DFT results

[r2SCAN+rVV10] C₁₄H₉O₁₀S₂Yb (P-1, triclinic): net magnetization = 0.00 μB/atom
[r2SCAN+U] Ca₂ZrWO₆ (P2₁/c, monoclinic): net magnetization = 0.00 μB/atom